Calculated properties

## ZnGaInO4 (P2/m), rhodium dopant on a gallium site, Ga and Zn ordered in rows, charge +1, spin 1/2, about Cs symmetry, nucleus: Zn with 4 O at 1.96 to 2.06 Å, 3.42 Å from the atom with the most spin, mean of 2 alike
PBEsol on HSE06 geometries results
⁶⁷Zn quadrupolar coupling constant C_Q: 18.5 MHz
spin density integrated over the atom's Voronoi cell: 0.011 electrons

## ZnO, nitrogen dopant on an oxygen site, charge 0, spin 1/2, about Cs symmetry, nucleus: Zn with 3 O at 1.96 to 1.98 Å and 1 N at 2.01 Å, 2.01 Å from the atom with the most spin
r2SCAN on HSE06 geometries results
remark: its structure isn't quite that of the measured centre
⁶⁷Zn quadrupolar coupling constant C_Q: -10.2 MHz
spin density integrated over the atom's Voronoi cell: 0.044 electrons